Li1 S6 Sb1 Ti2 (No. 146) was studied in PBE (remark: doubtful: the k-points may have missed a band edge, or a crossing of bands), where its electron effective mass equals 1.09 electron masses.
H1 Si1 (No. 164) (-3% biaxial strain parallel to (0001)) was studied in LDA, where its electron effective mass equals 0.29 electron masses.
ordered Zr0.5Ti0.5O2 (No. 115) (at a pressure of 5 GPa) was studied in rSCAN (remark: doubtful), where its electron effective mass equals 1.11 electron masses.
HfSn2SiO8 (Pmmm) was studied in r²SCAN, where its electron effective mass equals 0.32 electron masses.
ordered Sn0.25Ge0.75O2 (No. 12) (-0.5% uniaxial deformation along [001]) was studied in RPBE, where its electron effective mass equals 0.24 electron masses.
Within PBEsol, O5 Ta2 (No. 59) (-0.75% uniaxial deformation along [001]) is found to have an electron effective mass of 0.40 electron masses.
LuAgSSe (I41md) was studied in r²SCAN, where its electron effective mass equals 0.24 electron masses.
Within PBE, Y2CaSe4 (Fd-3m) is found to have an electron effective mass of 0.51 electron masses.
Within PBE, B6AlSb7 (Cm) (remark: doubtful: the gap is so narrow that the bands may be inverted) is found to have an electron effective mass of 0.35 electron masses.
Hf1 S3 Se1 Sn1 (No. 156) was studied in rev-vdW-DF2, where its electron effective mass equals 0.43 electron masses.
Within rev-vdW-DF2, Sn1 Te2 Zn1 (No. 160) is found to have an electron effective mass of 0.32 electron masses.
Within r²SCAN+rVV10, O6 Pb2 Ti1 Zr1 (No. 123) (remark: doubtful) is found to have an electron effective mass of 0.80 electron masses.
ordered Hf0.5Ti0.5O2 (No. 7) (+1% uniaxial deformation along [100]) was studied in PBE (remark: doubtful: the differences between the cells may be largely numerical noise or rounding), where its electron effective mass equals 2.06 electron masses.
SnSiO4 (P21) (+0.5% biaxial strain in the (010) plane) was studied in PBEsol, where its electron effective mass equals 0.54 electron masses.
Within r²SCAN+rVV10, Ge2 I3 Sb1 Se2 (No. 63) is found to have an electron effective mass of 0.30 electron masses.
Within r²SCAN, a 2D sheet of Ge1 Se2 (at the lattice parameters of HfSe2) is found to have an electron effective mass of 0.29 electron masses.
3C-SiC (F-43m) was studied in LDA (VWN), where its electron effective mass equals 0.29 electron masses. In experiments on SiC (F-43m), the electron mass is 0.31 m_e (zincblende).
Al1 Ga2 N4 Sc1 (No. 111) was studied in PBE, where its electron effective mass equals 0.26 electron masses.
Within r²SCAN, Cd5 Hg1 S6 (No. 156) (applied [0001]–[11-20] shear of +3.38%) is found to have an electron effective mass of 0.13 electron masses.
Within LDA, Al4 As4 In1 Sb1 (No. 44) (-1.2% uniaxial deformation along [100]) is found to have an electron effective mass of 0.13 electron masses.
SbSBr (Pnma) was studied in rev-vdW-DF2, where its electron effective mass equals 0.37 electron masses.
Within vdW-DF, layered Li2MnO3 ((001) biaxial strain, ε∥ = +3%, ε⊥ = 0) (remark: doubtful) is found to have an electron effective mass of 4.59 electron masses.
Within PBE, Ag1 As1 Hg1 S3 (No. 9) is found to have an electron effective mass of 0.61 electron masses.
Hg2 Mg1 S2 Se1 (No. 156) was studied in PBE (remark: doubtful: the gap is so narrow that the bands may be inverted), where its electron effective mass equals 0.04 electron masses.